First-principles data

compound & space group & method & result \\
\hline
orthorhombic Pd$_{2}$Tl & #62 & r²SCAN & EFG V$_{zz}$ (Tl) 16.0 ×10²¹ V/m²; EFG asymmetry parameter η at the Tl site 0.59 \\
monoclinic MnN$_{2}$F$_{2}$ & #12 & r²SCAN+rVV10 & in-plane m$_{e}$* 2.0 mₑ; n-type DOS effective mass 5.2 mₑ; effective density of states for electrons at room temperature 2.9e+20 cm⁻³; CB1–CB2 separation within the CBM spin channel 0.74 eV; energy offset to the CBM of the other spin channel 0.01 eV; hole mass 4.6 mₑ \\
NdRh3Si2 & P6/mmm & r²SCAN & shear modulus of elasticity 106 GPa; Young's modulus E 267 GPa; Poisson's ratio ν 0.26; ρ$_{calc}$ 8.65 g/cm3; bulk modulus (K) 184 GPa; universal anisotropy 0.07 \\
monoclinic Ta$_{2}$RhTe$_{6}$ & #12 & r²SCAN+rVV10 & V/N 26.5 Å³/atom \\